First-principles data

AlCaNO (Pmc2₁, #26) was studied in DFT-r2SCAN (remark: without LO-TO splitting), where its maximum zone-center phonon frequency (no LO-TO splitting) equals 738 1/cm.